DFT results

Formula, Case, Functional, Remark, Enthalpy relative to the separated reactants at 298 K [kJ/mol]
product complex of the gas-phase reaction WF6 + Si(OH)(OSiH3)3 → W(OSi(OSiH3)3)F5 + HF, singlet; second reactant: a molecular model of a lone silanol; surface modeled: silica, PW6B95-D3(BJ)//ωB97X-D3(BJ), not checked against measurements, -51.0
reactant complex of the gas-phase reaction Si(CH3)2(N(CH3)2)2 + SiF(OH)(OSiH3)2 → Si(CH3)2(N(CH3)2)(OSiF(OSiH3)2) + HN(CH3)2, singlet; second reactant: a molecular model of a silanol beside a fluoride; surface modeled: silica, PW6B95-D3(BJ)//ωB97X-D3(BJ), not checked against measurements, -48.1
initial complex formed between Co(CH2CHCH2)(CO)2 and NH3 in the gas phase before the oxidative-addition step that yields CoH(CH2CHCH2)(NH2)(CO)2, singlet spin state, r2SCAN-D4//ωB97X-D3(BJ), not checked against measurements, -53.7
the reactant complex of the gas-phase protolysis AlCl3 + N2H4 → Al(NH2NH)Cl2 + HCl, singlet, PW6B95-D3(BJ)//ωB97X-D3(BJ), not checked against measurements, -160.9